Relaxed structures from a DFT study of the reaction O-H* + O-SiH2(NEt2)* → (O)2SiH2* + HNEt2 (later ligand exchange; following O-H* + SiH2(NEt2)2 → O-SiH2(NEt2)* + HNEt2; the grafted Si is bonded to one O of the surface) on α-cristobalite SiO2(101) with 4.9 single silanols per nm²

They can include metastable forms, forms that only their symmetry keeps from distorting, and reference structures, such as a clean host or a free molecule. Many lattices were held, and may come from another functional. Learned potentials proposed many of the starting structures, and made any amorphous part.

A slab (4 C, 27 H, 1 N, 64 O and 33 Si atoms), relaxed in r2SCAN+rVV10 with the first 40 atoms held:
129
Lattice="12.8567 0 0 -2.0524 12.6918 0 0 0 25" pbc="T T F"
H 7.08 2.814 6
H 3.353 5.987 6
H -0.375 9.16 6
H 8.755 12.333 6
H 1.73 0.184 6.474
H 10.859 3.357 6.474
H 7.132 6.53 6.474
H 3.405 9.703 6.474
O 5.86 1.102 7.332
O 2.133 4.275 7.332
O 11.262 7.448 7.332
O 7.535 10.621 7.332
Si 6.589 2.542 7.355
Si 2.862 5.715 7.355
Si -0.866 8.888 7.355
Si 8.264 12.061 7.355
Si 2.254 0.294 7.843
O 9.266 0.518 7.774
Si 11.383 3.467 7.843
O 5.539 3.691 7.774
Si 7.656 6.64 7.843
O 1.812 6.864 7.774
Si 3.929 9.813 7.843
O 10.942 10.037 7.774
O 0 2.816 7.898
O 9.129 5.989 7.898
O 5.402 9.162 7.898
O 1.675 12.335 7.898
Si 5.232 0.017 8.345
O 2.383 1.84 8.29
Si 1.505 3.19 8.345
O 11.512 5.013 8.29
Si 10.634 6.363 8.345
O 7.785 8.186 8.29
Si 6.907 9.536 8.345
O 4.058 11.358 8.29
O 7.806 2.577 8.414
O 4.078 5.75 8.414
O 0.351 8.923 8.414
O 9.48 12.096 8.414
Si 5.38 4.892 8.85
Si 1.651 8.063 8.848
Si 9.104 1.717 8.86
O 10.407 2.674 8.866
O 6.679 5.851 8.865
O 2.951 9.023 8.866
Si 10.786 11.237 8.858
O -0.776 12.202 8.864
O 5.22 0.705 9.798
O 1.506 3.838 9.824
O 10.647 7.02 9.816
O 6.897 10.195 9.82
O 5.201 4.3 10.342
O 1.466 7.452 10.332
O 8.912 1.148 10.364
O 10.665 10.648 10.362
Si 4.544 0.527 11.243
O 9.164 5.401 11.25
O 0.005 2.245 11.275
Si 0.813 3.648 11.265
Si 9.954 6.815 11.254
O 5.424 8.61 11.296
Si 6.234 10.012 11.279
O 1.712 11.798 11.282
O 3.535 1.743 11.569
O -0.179 4.885 11.576
O 8.95 8.041 11.564
O 5.231 11.239 11.605
Si 9.375 1.387 11.904
Si 5.666 4.574 11.87
Si 1.936 7.72 11.858
Si -1.755 10.913 11.907
O 2.07 9.303 12.126
O 10.838 0.772 12.177
O 9.499 2.962 12.235
O 7.124 3.959 12.176
O 5.796 6.153 12.161
O 3.394 7.097 12.156
O -1.679 12.494 12.209
O 5.74 0.6 12.325
O -0.28 10.355 12.273
Si 12.386 1.164 12.396
O 1.968 3.68 12.401
Si 8.675 4.342 12.386
O 11.113 6.855 12.383
Si 4.941 7.504 12.381
O 7.421 10.036 12.378
Si 1.296 10.688 12.392
Si 3.313 2.85 12.738
Si -0.416 6.003 12.73
Si 8.735 9.157 12.727
Si 4.961 12.371 12.734
O 4.584 3.846 12.832
O 0.864 6.99 12.829
O 10.023 10.133 12.83
O 8.313 0.63 12.874
O 1.777 11.256 13.831
O -0.224 1.787 13.877
O 8.933 5.008 13.85
O 5.131 8.07 13.888
O 8.378 8.424 14.137
O 4.496 11.659 14.117
H 0.692 1.782 14.191
O 2.978 2.142 14.164
H 9.847 4.966 14.171
O -0.79 5.306 14.152
H 6.032 8.256 14.187
H 8.753 7.551 14.3
H -0.178 4.659 14.521
H 3.636 1.57 14.578
H 2.15 5.155 14.602
Si 3.022 11.592 14.843
H 3.153 7.369 14.996
H 4.776 0.256 15.38
C 2.121 5.121 15.697
H 0.789 6.789 15.902
N 2.736 7.555 15.902
H 3.091 10.591 15.912
H 1.376 4.375 16.002
H 3.095 4.76 16.034
H 5.188 6.248 16.306
C 1.787 6.503 16.256
H 4.389 8.642 16.475
C 3.793 7.813 16.87
C 4.723 6.65 17.212
H 1.724 6.461 17.35
H 4.188 5.836 17.709
H 3.32 8.183 17.789
H 5.52 6.979 17.886

A slab (16 H, 64 O and 33 Si atoms), relaxed in r2SCAN+rVV10 with the first 40 atoms held:
113
Lattice="12.8567 0 0 -2.0524 12.6918 0 0 0 25" pbc="T T F"
H 7.08 2.814 6
H 3.353 5.987 6
H -0.375 9.16 6
H 8.755 12.333 6
H 1.73 0.184 6.474
H 10.859 3.357 6.474
H 7.132 6.53 6.474
H 3.405 9.703 6.474
O 5.86 1.102 7.332
O 2.133 4.275 7.332
O 11.262 7.448 7.332
O 7.535 10.621 7.332
Si 6.589 2.542 7.355
Si 2.862 5.715 7.355
Si -0.866 8.888 7.355
Si 8.264 12.061 7.355
Si 2.254 0.294 7.843
O 9.266 0.518 7.774
Si 11.383 3.467 7.843
O 5.539 3.691 7.774
Si 7.656 6.64 7.843
O 1.812 6.864 7.774
Si 3.929 9.813 7.843
O 10.942 10.037 7.774
O 0 2.816 7.898
O 9.129 5.989 7.898
O 5.402 9.162 7.898
O 1.675 12.335 7.898
Si 5.232 0.017 8.345
O 2.383 1.84 8.29
Si 1.505 3.19 8.345
O 11.512 5.013 8.29
Si 10.634 6.363 8.345
O 7.785 8.186 8.29
Si 6.907 9.536 8.345
O 4.058 11.358 8.29
O 7.806 2.577 8.414
O 4.078 5.75 8.414
O 0.351 8.923 8.414
O 9.48 12.096 8.414
Si 10.776 11.239 8.847
Si 9.106 1.717 8.859
O 10.409 2.672 8.867
Si 5.378 4.899 8.865
O 6.687 5.843 8.864
Si 1.645 8.066 8.85
O 2.955 9.015 8.869
O -0.772 12.189 8.867
O 1.539 3.825 9.826
O 10.65 6.997 9.827
O 7.011 10.158 9.821
O 5.264 0.605 9.852
O 1.384 7.513 10.346
O 10.535 10.663 10.332
O 8.91 1.15 10.361
O 5.176 4.415 10.399
O 5.497 8.459 11.143
O 0.098 2.118 11.21
O 9.244 5.28 11.238
Si 6.299 9.869 11.229
Si 4.621 0.353 11.309
Si 0.867 3.544 11.26
Si 9.991 6.721 11.27
O 1.704 11.671 11.287
O 5.265 11.084 11.48
O -0.166 4.735 11.605
O 8.951 7.902 11.623
O 3.66 1.603 11.652
Si 9.37 1.319 11.908
Si 5.627 4.614 11.95
Si 1.883 7.676 11.874
Si 11.023 10.842 11.861
O 3.369 7.073 12.006
O -0.372 10.177 12.031
O 10.865 0.754 12.134
O 7.102 4.007 12.168
O 9.419 2.874 12.34
Si 4.874 7.547 12.334
O 1.995 9.228 12.334
O -1.675 12.4 12.266
O 5.771 0.268 12.448
Si 12.419 1.1 12.363
O 2.023 3.554 12.391
Si 8.665 4.3 12.403
O 5.707 6.164 12.433
O 11.162 6.747 12.385
O 7.396 9.851 12.415
Si 1.145 10.604 12.367
Si -0.396 5.859 12.75
Si 5.068 12.103 12.721
O 8.355 0.454 12.829
Si 3.363 2.733 12.773
O 0.883 6.85 12.841
Si 8.749 9.026 12.783
O 9.976 10.08 12.819
O 4.591 3.778 12.872
O 4.948 8.444 13.677
O -0.199 1.808 13.815
O 8.893 5.026 13.845
O 1.304 11.341 13.816
O 4.925 11.19 14.046
H 0.71 1.772 14.15
O 3.014 2.011 14.192
H 9.802 5.042 14.178
O -0.749 5.133 14.164
O 8.616 8.337 14.237
H 3.411 1.145 14.346
H -0.438 4.227 14.284
H 8.475 7.384 14.268
H 1.314 10.783 14.598
Si 4.804 9.7 14.716
H 3.454 9.613 15.319
H 5.871 9.57 15.719

A slab (16 H, 64 O and 33 Si atoms), relaxed in r2SCAN+rVV10 with the first 40 atoms held:
113
Lattice="12.8567 0 0 -2.0524 12.6918 0 0 0 25" pbc="T T F"
H 7.08 2.814 6
H 3.353 5.987 6
H -0.375 9.16 6
H 8.755 12.333 6
H 1.73 0.184 6.474
H 10.859 3.357 6.474
H 7.132 6.53 6.474
H 3.405 9.703 6.474
O 5.86 1.102 7.332
O 2.133 4.275 7.332
O 11.262 7.448 7.332
O 7.535 10.621 7.332
Si 6.589 2.542 7.355
Si 2.862 5.715 7.355
Si -0.866 8.888 7.355
Si 8.264 12.061 7.355
Si 2.254 0.294 7.843
O 9.266 0.518 7.774
Si 11.383 3.467 7.843
O 5.539 3.691 7.774
Si 7.656 6.64 7.843
O 1.812 6.864 7.774
Si 3.929 9.813 7.843
O 10.942 10.037 7.774
O 0 2.816 7.898
O 9.129 5.989 7.898
O 5.402 9.162 7.898
O 1.675 12.335 7.898
Si 5.232 0.017 8.345
O 2.383 1.84 8.29
Si 1.505 3.19 8.345
O 11.512 5.013 8.29
Si 10.634 6.363 8.345
O 7.785 8.186 8.29
Si 6.907 9.536 8.345
O 4.058 11.358 8.29
O 7.806 2.577 8.414
O 4.078 5.75 8.414
O 0.351 8.923 8.414
O 9.48 12.096 8.414
Si 10.775 11.239 8.847
Si 9.104 1.717 8.857
O 10.41 2.67 8.867
Si 5.38 4.9 8.861
O 6.688 5.844 8.865
Si 1.645 8.066 8.853
O 2.955 9.014 8.868
O -0.773 12.189 8.867
O 1.545 3.803 9.838
O 10.653 6.997 9.826
O 7.016 10.16 9.819
O 5.268 0.606 9.852
O 1.391 7.512 10.35
O 10.522 10.679 10.336
O 8.887 1.147 10.354
O 5.185 4.411 10.395
O 5.511 8.451 11.134
O 0.089 2.089 11.211
O 9.278 5.26 11.24
Si 6.31 9.862 11.228
Si 4.628 0.33 11.307
Si 0.875 3.505 11.271
Si 10.01 6.709 11.273
O 1.717 11.648 11.275
O 5.272 11.072 11.485
O -0.145 4.702 11.628
O 8.959 7.877 11.64
O 3.658 1.577 11.66
Si 9.361 1.297 11.896
Si 5.656 4.619 11.936
Si 1.895 7.675 11.879
Si 11.031 10.828 11.861
O 3.383 7.07 11.999
O -0.363 10.168 11.99
O 10.852 0.705 12.085
O 7.126 4.003 12.159
O 9.437 2.85 12.339
Si 4.887 7.547 12.331
O 2 9.222 12.342
O -1.67 12.384 12.303
Si 12.394 1.069 12.352
O 2.023 3.472 12.414
Si 8.692 4.281 12.401
O 5.726 6.163 12.427
O 11.19 6.735 12.378
O 7.411 9.839 12.41
Si 1.146 10.594 12.377
O 5.771 0.249 12.453
Si 5.07 12.085 12.731
O 8.35 0.447 12.831
Si 3.407 2.721 12.771
Si -0.375 5.845 12.756
O 0.909 6.825 12.841
Si 8.759 9.012 12.789
O 9.99 10.06 12.819
O 4.62 3.779 12.862
O 4.97 8.437 13.672
O -0.288 1.797 13.807
O 8.913 4.999 13.847
O 1.28 11.213 13.869
H 1.109 12.15 14.005
O 4.938 11.178 14.057
O 3.177 1.986 14.217
H 9.824 5.039 14.173
O -0.738 5.125 14.172
O 8.626 8.336 14.248
H 0.554 1.656 14.255
H -0.46 4.206 14.274
H 8.453 7.388 14.286
Si 4.82 9.684 14.73
H 3.837 2.137 14.899
H 3.488 9.584 15.349
H 5.919 9.557 15.701

A slab (16 H, 64 O and 33 Si atoms), relaxed in r2SCAN+rVV10 with the first 40 atoms held:
113
Lattice="12.8567 0 0 -2.0524 12.6918 0 0 0 25" pbc="T T F"
H 7.08 2.814 6
H 3.353 5.987 6
H -0.375 9.16 6
H 8.755 12.333 6
H 1.73 0.184 6.474
H 10.859 3.357 6.474
H 7.132 6.53 6.474
H 3.405 9.703 6.474
O 5.86 1.102 7.332
O 2.133 4.275 7.332
O 11.262 7.448 7.332
O 7.535 10.621 7.332
Si 6.589 2.542 7.355
Si 2.862 5.715 7.355
Si -0.866 8.888 7.355
Si 8.264 12.061 7.355
Si 2.254 0.294 7.843
O 9.266 0.518 7.774
Si 11.383 3.467 7.843
O 5.539 3.691 7.774
Si 7.656 6.64 7.843
O 1.812 6.864 7.774
Si 3.929 9.813 7.843
O 10.942 10.037 7.774
O 0 2.816 7.898
O 9.129 5.989 7.898
O 5.402 9.162 7.898
O 1.675 12.335 7.898
Si 5.232 0.017 8.345
O 2.383 1.84 8.29
Si 1.505 3.19 8.345
O 11.512 5.013 8.29
Si 10.634 6.363 8.345
O 7.785 8.186 8.29
Si 6.907 9.536 8.345
O 4.058 11.358 8.29
O 7.806 2.577 8.414
O 4.078 5.75 8.414
O 0.351 8.923 8.414
O 9.48 12.096 8.414
Si 1.646 8.067 8.849
Si 10.777 11.241 8.844
Si 9.105 1.715 8.857
O 10.407 2.673 8.866
Si 5.378 4.897 8.866
O 6.686 5.843 8.864
O 2.956 9.015 8.87
O -0.772 12.191 8.866
O 5.271 0.613 9.848
O 1.542 3.835 9.822
O 10.623 6.982 9.838
O 7.017 10.166 9.817
O 8.913 1.117 10.346
O 1.388 7.517 10.346
O 10.553 10.666 10.333
O 5.173 4.406 10.396
O 5.541 8.445 11.145
O 0.071 2.154 11.199
Si 6.309 9.872 11.224
Si 4.626 0.356 11.303
Si 0.865 3.565 11.256
O 9.244 5.31 11.337
Si 10 6.741 11.309
O 1.714 11.672 11.267
O 5.252 11.066 11.475
O -0.15 4.768 11.604
O 3.658 1.598 11.651
O 8.982 7.944 11.672
Si 9.38 1.299 11.889
Si 5.636 4.592 11.946
Si 1.908 7.683 11.867
Si 11.059 10.881 11.851
O 3.394 7.076 11.982
O -0.347 10.202 12.042
O 10.875 0.729 12.122
O 7.102 3.962 12.149
O -1.63 12.443 12.23
Si 12.421 1.118 12.346
O 9.433 2.855 12.29
Si 4.902 7.528 12.324
O 2.031 9.237 12.321
O 5.776 0.266 12.443
O 2.021 3.552 12.386
Si 8.657 4.267 12.443
O 5.721 6.141 12.427
O 11.198 6.784 12.395
O 7.409 9.89 12.409
Si 1.177 10.61 12.365
Si 5.071 12.097 12.709
O 8.367 0.434 12.818
Si 3.359 2.729 12.77
Si -0.368 5.885 12.759
O 0.917 6.869 12.849
Si 8.776 9.096 12.791
O 10 10.156 12.827
O 4.59 3.769 12.871
O 4.961 8.433 13.667
O -0.205 1.814 13.804
O 1.344 11.324 13.825
O 8.823 4.856 13.937
O 4.925 11.184 14.039
H 0.707 1.789 14.133
O 2.999 2.007 14.187
H 9.705 5.106 14.238
O -0.696 5.161 14.177
O 8.628 8.391 14.238
H 3.388 1.137 14.34
H -0.449 4.233 14.269
H 1.74 10.792 14.523
Si 4.768 9.69 14.687
H 8.894 8.881 15.018
H 3.389 9.61 15.23
H 5.774 9.56 15.753
